First-principles data

Formula & System & Functional & Remark & Core-level C 1s binding energy (from the vacuum level of the adsorbate-free surface, calibrated to one measured line) [eV] \\
\hline
α-cristobalite SiO$_{2}$ (101) with silanol number α$_{OH}$ = 4.9 nm⁻² (single silanols) & C atom (in C4H9AlO; bonded to O and 2 C) of the adsorbed product of the step O-AlMe(OiPr)* + H → O-AlMe(OCMe2)* + H2 (earlier: AlMe2(OiPr) monomer binds at O-H and loses Me as CH4), adsorbed at a surface density of 0.61 × 10¹⁴ per cm² & r2SCAN ΔSCF on r2SCAN+rVV10 geometries & its lab check passed, but had no case like this; the product may have lower forms; about the mean of a spin-split line & 291.38 \\